Simulation summary

r²SCAN predicts that Cs2La4IrSi11 [P-6m2] has a modulus of rigidity (G) of 41 GPa and a Young's modulus of elasticity of 100 GPa.

r2SCAN+rVV10 predicts that ZrTiFeNiSb2 [#11] has a modulus of rigidity (G) of 51 GPa and a Young's modulus of elasticity of 134 GPa.

r2SCAN+rVV10 predicts that KSc24Te27 [#12] has a modulus of rigidity (G) of 36 GPa and a Young's modulus of elasticity of 90 GPa.

r2SCAN+rVV10 gives Cd2SnGeN4 [#121] a modulus of rigidity (G) of 58 GPa and a Young's modulus of elasticity of 155 GPa.

r²SCAN predicts that ScHf2GeSi2 [#63] has a modulus of rigidity (G) of 85 GPa and a Young's modulus of elasticity of 210 GPa.

r2SCAN+rVV10 gives ScMgBi2 [#164] a modulus of rigidity (G) of 17 GPa and a Young's modulus of elasticity of 47 GPa.

r2SCAN+U predicts that Mg8MnMo15O32 [#2] has a modulus of rigidity (G) of 47 GPa and a Young's modulus of elasticity of 127 GPa.

r2SCAN+rVV10 gives ThCdAs2 [#156] a modulus of rigidity (G) of 17 GPa and a Young's modulus of elasticity of 46 GPa.

r²SCAN gives Cs2BaMgH6 [Fm-3m] a modulus of rigidity (G) of 16 GPa and a Young's modulus of elasticity of 39 GPa.

r²SCAN predicts that Nb3Sb [#223] has a modulus of rigidity (G) of 87 GPa and a Young's modulus of elasticity of 225 GPa.

r²SCAN gives γ-lithium metaborate a modulus of rigidity (G) of 121 GPa and a Young's modulus of elasticity of 293 GPa.

r²SCAN gives Cs5As3O10 [P41212] a modulus of rigidity (G) of 14 GPa and a Young's modulus of elasticity of 35 GPa.

r²SCAN gives Ni2ZnGe3 [R3m] a modulus of rigidity (G) of 35 GPa and a Young's modulus of elasticity of 96 GPa.

r²SCAN predicts that DyNi4Si [Cmmm] has a modulus of rigidity (G) of 79 GPa and a Young's modulus of elasticity of 206 GPa.

r²SCAN predicts that gallium vanadate [#152] has a modulus of rigidity (G) of 15 GPa and a Young's modulus of elasticity of 34 GPa.

r2SCAN+D4 gives Th2C [#166] a modulus of rigidity (G) of 26 GPa and a Young's modulus of elasticity of 68 GPa.